Calculated properties

DFT (PBEsol) run on Sr2MgB2O6 (space group C2/m) (remark: doubtful: it includes the strain energy of another functional's geometry) finished: E_form = -2.90 eV per atom
r²SCAN+rVV10 run on AlB5N6 (space group Cm) (remark: doubtful: it includes the strain energy of another functional's geometry) finished: E_form = -1.26 eV per atom
DFT (PBE) run on Bi8O8Te3Se (space group C2/m) (remark: doubtful: it includes the strain energy of another functional's geometry) finished: E_form = -0.88 eV per atom
DFT (PBEsol) run on L12 AlCu3 (remark: doubtful: it includes the strain energy of another functional's geometry) finished: E_form = -0.18 eV per atom; vs expt.: AlCu3 (phase not stated): formation enthalpy = -16.8 kcal/mol (298 K)
DFT-LDA run on Cd3In2SnO8 (space group Cm) finished: E_form = -1.61 eV per atom
rev-vdW-DF2 run on Ge4OS3 (space group Pm) finished: E_form = -0.56 eV per atom
PET-MAD-S 1.6 (machine-learned potential) run on AgS (space group C2/c) finished: E_form = -0.05 eV per atom
DFT (PBE) run on WMoSi4 (space group Cmmm) finished: E_form = -0.42 eV per atom